{"formula": "AlAg5La6", "case": "slab model of the (010) surface, ≈8-Å-thick layer, film plane {110} in the underlying cubic frame, outermost Ag exchanged for Zn", "xc": "r2SCAN meta-GGA", "work function φ [eV]": 3.07}
{"formula": "cubic FeFr3F6", "sg": "Fm-3m", "case": "Mg dopant on a Fe site, 1/4 substitution", "xc": "r2SCAN meta-GGA", "calculated largest energy gap near the Fermi level [eV]": 2.179, "calculated highest occupied to lowest unoccupied eigenvalue gap [eV]": 0.000}
{"formula": "trigonal Ga6Ni2Co(10-10)", "sg": "P-3m1", "case": "3.5 Å thick film", "xc": "HSE06 hybrid DFT", "work function φ [eV]": 4.04}
{"formula": "CaRh3Sn2", "sg": "P6mm", "case": "neutral Ca vacancy, 36-atom cell, from the pure elements", "xc": "r2SCAN meta-GGA", "formation energy E_f [eV]": 3.64}
{"formula": "NiAgCu4", "sg": "P-3m1", "xc": "HISS", "calculated band-gap energy [eV]": 0.00}
{"formula": "RuFeIr4", "sg": "Pmmm", "xc": "r2SCAN meta-GGA", "a [Å]": 2.699, "b lattice parameter [Å]": 3.796, "length of lattice vector c [Å]": 8.071}
{"formula": "Ba2CoN2", "sg": "I4/mmm", "case": "(001) surface, 6.3 Å film", "xc": "HSE06 hybrid DFT", "highest spin moment of any atom [Bohr magnetons]": 0.933}
{"formula": "orthorhombic Mo5W6Nb(001)", "sg": "Immm", "case": "13.4 Å thick film", "xc": "BEEF-vdW", "remark": "doubtful: it includes the strain energy of another functional's geometry", "surface energy per unit area [J/m²]": 3.19}
{"formula": "tetragonal Pd2ZrSr", "sg": "P4/mmm", "xc": "mBEEF", "remark": "doubtful: it includes the strain energy of another functional's geometry", "formation enthalpy [eV atom⁻¹]": -0.69}
{"formula": "rhombohedral Al4Ga3P7", "sg": "R3", "case": "neutral Ga vacancy defect, 28 atoms/cell", "xc": "HSE06 hybrid DFT", "average outward displacement of the defect's nearest neighbors [Å]": -0.006, "maximum host-atom displacement [Å]": 0.070}
{"formula": "tetragonal Al3Ir2Mn", "sg": "P4/mmm", "xc": "SevenNet-l3i5 (machine-learned potential)", "lowest optical phonon frequency at Γ (imaginary shown as negative) [1/cm]": 83.56}
{"formula": "monoclinic HgTl2Br4(110)", "sg": "C2/m", "case": "8.4 Å thick film", "xc": "SCAN", "remark": "doubtful: it includes the strain energy of another functional's geometry", "surface energy per unit area [J/m²]": 0.14}
{"formula": "tetragonal Sn2Ir2Ba", "sg": "I4/mmm", "xc": "DFT (PBEsol)", "remark": "without LO-TO splitting", "highest phonon wavenumber at q = 0 (without LO–TO splitting) [1/cm]": 208}
{"formula": "Al3B2P4As", "sg": "Cm", "case": "In substituting for Al (next to 1 As and 3 P), 1 in 21", "xc": "DFT (PBEsol)", "remark": "doubtful: it relaxed to a cell whose proportions differ from the given one's by over 8%", "calculated largest energy gap near the Fermi level [eV]": 0.417, "calculated highest occupied to lowest unoccupied eigenvalue gap [eV]": 0.417}
{"formula": "SrZrPdTe3", "sg": "P21/m", "case": "(010) surface, 4.1 Å film", "xc": "BEEF-vdW", "VBM depth below vacuum [eV]": 4.96}
{"formula": "GaSF", "sg": "Pnnm", "case": "sheet, 2 layers", "xc": "r²SCAN+D3(BJ)", "energy of cleavage [J/m²]": 0.42}
{"formula": "Cu2InO4", "sg": "I41/a", "case": "neutral Cu-on-In antisite, 28-atom cell", "xc": "DFT (PBEsol)", "density of states within about 0.4 eV of the Fermi energy [states/eV per atom]": 0.446, "spin polarization near the Fermi level [%]": -2.89, "net μ_spin per cell [Bohr magnetons]": 0.330, "highest spin moment of any atom [Bohr magnetons]": 0.250}
{"formula": "Zr4C2SbAs", "sg": "P-6m2", "xc": "r2SCAN meta-GGA", "density of states within about 0.4 eV of the Fermi energy [states/eV per atom]": 0.441}
{"formula": "tetragonal AlScGe", "sg": "P4/nmm", "case": "neutral Sc self-interstitial, relative to the pure elements, supercell of 24 atoms", "xc": "DFT (PBEsol)", "formation energy E_f [eV]": 4.22}
{"formula": "orthorhombic Cu2GeS2Se", "sg": "Imm2", "case": "Zn dopant on a Cu site, 1/10 substitution", "xc": "r²SCAN+rVV10", "substitution energy E_sub [eV]": -0.21}
{"formula": "orthorhombic BiAl2SbO8(010)", "sg": "Cmmm", "case": "9.8 Å thick film", "xc": "r2SCAN meta-GGA", "avg. NN distance rNN [Å]": 1.920, "extent of the slab's atomic coordinates along the surface normal [Å]": 9.251, "min. internuclear distance [Å]": 1.815}
{"formula": "triclinic ordered K1.5Rb0.5Al2As2O", "sg": "P1", "xc": "HSE06 hybrid DFT", "calculated band-gap energy [eV]": 2.68}
{"formula": "monoclinic InPd", "sg": "C2/m", "case": "Hg dopant on an In site (next to 5 In and 6 Pd), 1/15 substitution", "xc": "GAM", "remark": "doubtful: it includes the strain energy of another functional's geometry", "substitution energy E_sub [eV]": 0.91}
{"formula": "rhombohedral Al5CuNi2(11-20)", "sg": "R3m", "case": "6.9 Å thick film", "xc": "HSE06 hybrid DFT", "density of states within about 0.2 eV of the Fermi energy [states/eV per atom]": 0.376}